compound, symmetry, system, method, result
magnesium yttrium oxide MgY3O, "R-3m, no. 166", "Ca_Mg, 1 of 7 replaced", PBEsol, N(E) within ~0.4 eV of EF 0.823 states/eV per atom
CaCu2O3, Pmmn, -, HSEsol, N(E) within ~0.4 eV of EF 0.173 states/eV per atom
Sn2GeSi, "P6_3mc, no. 186", -, MGGAC, N(E) within ~0.4 eV of EF 0.122 states/eV per atom
hafnium titanium carbide HfTiC2, "R3m, no. 160", "B_C (site 7 of 8), 4.17% B-doped", r²SCAN, N(E) within ~0.4 eV of EF 0.156 states/eV per atom
intermetallic YAg9Bi2, "C2/m, no. 12", "Y_Ag⁰ (site 1 of 3), 36-atom host supercell", HSE06, N(E) within ~0.4 eV of EF 0.383 states/eV per atom
intermetallic NbRhNi4, "F-43m, no. 216", "Rh_Nb⁰, 24-atom host supercell", MS2, N(E) within ~0.4 eV of EF 0.785 states/eV per atom; spin polarization near EF -22.33 %; net spin magnetic moment per cell 10.21 Bohr magnetons; largest atomic spin magnetic moment 0.687 Bohr magnetons
Cr3Si-type Mo3Sn, -, -, r²SCAN, N(E) within ~0.4 eV of EF 0.554 states/eV per atom
NbTi2Sn2S10, C2/m, -, r²SCAN+D3(BJ), N(E) within ~0.4 eV of EF 0.222 states/eV per atom
intermetallic NbRhCu4, "F-43m, no. 216", "Hf_Nb, 1 of 4 replaced", r²SCAN, N(E) within ~0.4 eV of EF 0.427 states/eV per atom
HfZr2Ti3N6, P2/m, "neutral Ti vacancy (site 2 of 2), 24-atom cell", HSE06, N(E) within ~0.4 eV of EF 0.268 states/eV per atom
GeSi3C3Sn, Pm, "Bi substituting for Sn, 1 in 4", r²SCAN, N(E) within ~0.4 eV of EF 0.069 states/eV per atom
intermetallic CrPt6Ni, "P4/mmm, no. 123", -, r²SCAN, N(E) within ~0.4 eV of EF 1.159 states/eV per atom; spin polarization near EF 10.09 %; largest atomic spin magnetic moment 3.040 Bohr magnetons
tantalum niobium carbide TaNbC2, "P31m, no. 157", -, LDA, N(E) within ~0.4 eV of EF 0.522 states/eV per atom
intermetallic Ca2AgIn8, "P4/mmm, no. 123", "V_Ag⁰, 44-atom host supercell", vdW-DF3-opt1, N(E) within ~0.4 eV of EF 0.470 states/eV per atom
manganese vanadium selenide MnVSe3, "Pm, no. 6", -, mBEEF, N(E) within ~0.4 eV of EF 0.444 states/eV per atom; largest atomic spin magnetic moment 3.835 Bohr magnetons
Ba2PdAg3Sb4, P-4m2, -, r²SCAN, N(E) within ~0.4 eV of EF 0.410 states/eV per atom